1. BaSrHfZrO6 (F-43m): GGA-PBE calculated minimum direct band gap 3.450 eV
2. C11b niobium disilicide (I4/mmm, #139): GGA-PBE softest optical mode frequency at q = 0 (negative if unstable) 253.5 cm⁻¹
3. SnTiMoSe6 (Cm): GGA-PBEsol (remark: doubtful) density of states within about 0.2 eV of the Fermi energy 0.443 states/eV per atom
4. TlGaBi2 (P4/mmm): PET-OMAD-S (machine-learned potential) bulk elastic modulus 45 GPa
5. TiCo$_6$Ge$_6$ (P6/mmm, #191), under biaxial strain of +1% in the (11$\bar{2}$0) plane: MACE-MPA-0 (machine-learned potential) E$_{strain}$ 2.824 meV per atom, average in-plane stress (σ$_{xx}$ + σ$_{yy}$)/2 (tensile > 0) 3.379 GPa
6. Cu$_3$CoNi$_2$P$_3$ (Amm2, #38), under biaxial strain of -0.5% in the (010) plane: GGA-PBE DOS at the Fermi level 0.524 states/eV per atom, E$_{strain}$ 0.563 meV per atom
7. AuCuSn$_2$ (P$\bar{3}$m1, #164), under biaxial strain of +2% in the (0001) plane: MACE-MPA-0 (machine-learned potential) volume per atom 22.1 A^3/atom
8. PtPd$_2$Ni$_3$Si$_3$ (Amm2, #38), under biaxial strain of +0.8% in the (010) plane: GGA-PBE volume per atom 12.9 A^3/atom
9. fluorite TiO2 (Fm-3m): GGA-PBE hole effective mass (harmonic mean over directions) 0.573 m_0, Voigt–Reuss–Hill shear modulus 82.27 GPa, Hill-averaged Young's modulus 222.2 GPa, elastic tensor component C$_{11}$ 590.4 GPa, elastic tensor component C$_{12}$ 75.89 GPa; vs experiment: TiO2 (anatase, I41/amd): hole mass = 0.8 m_e (298 K); TiO2 (rutile, P42/mnm): shear modulus = 113.1 GPa, Young's modulus = 282 GPa (polycrystal, 298 K)
10. ordered HgS$_{0.5}$Te$_{0.5}$ (P3m1, #156): r²SCAN elastic tensor component C$_{44}$ 10.90 GPa, VRH Poisson's ratio 0.369, polycrystalline longitudinal sound velocity 2.873 km s⁻¹, shear sound speed (polycrystalline) 1.310 km s⁻¹, Debye temperature Θ$_D$ from the average sound velocity 140.3 K
11. Ni$_5$AuZn$_6$ (Pmmm, #47), under biaxial strain of +3% in the (100) plane: SevenNet-0 (machine-learned potential) (remark: doubtful: it relaxed to a cell whose proportions differ from the given one's by over 8%) E$_{strain}$ 0.143 meV per atom, average in-plane stress (σ$_{xx}$ + σ$_{yy}$)/2 (tensile > 0) -0.217 GPa
12. Co$_4$GaGe$_3$ (R3, #146), under biaxial strain of +2% in the (11$\bar{2}$0) plane: GGA-PBEsol unit-cell edge length c 8.171 Å, theoretical density 8.833 g/cm3, average nearest-neighbour interatomic distance 2.358 Å, shortest center-to-vertex distance in the Ga coordination polyhedron 2.412 Å, maximum distance from Ga to its first-shell neighbors 2.880 Å, (11$\bar{2}$0) out-of-plane strain -1.627 %
13. Fe6CdO8 (I4/m): PBE+U heat of formation -1.34 eV atom⁻¹
14. Ca$_2$HfSnO$_6$ (Fm$\bar{3}$m, #225): PBE0@PBE calculated bandgap 5.88 eV
15. NiRu$_3$Si$_8$ (Pm$\bar{3}$m, #221): MACE-MPA-0 (machine-learned potential) elastic tensor component C$_{11}$ 156.1 GPa, elastic tensor component C$_{12}$ 171.3 GPa, elastic tensor component C$_{44}$ 32.57 GPa
16. ordered In$_{0.25}$Ga$_{0.75}$Sb$_{0.5}$As$_{0.5}$ (Amm2, #38): PBE+D3(BJ) calculated bandgap 0.00 eV